Calculated properties

aqueous [ZnF3(H2O)2]⁻, trigonal bipyramidal, singlet; B3LYP-D4/C-PCM with no outer waters; length of the shortest Zn–F bond: 1.927 angstrom; greatest distance from Zn to a bonded F atom: 1.933 angstrom; Zn–OH₂ distance: 2.268 angstrom